First-principles data

With RPBE at r2SCAN's lattice, we obtain for a F–F defect pair ($\mathrm{F_{i}}$–$\mathrm{F_{i}}$) in gallium(III) nitride (charge state -1, Cs symmetry) a minimum F-Ga bond distance at the defect site of 1.951 Å and a 2nd smallest bond length r(F–Ga) at the defect centre of 1.963 Å.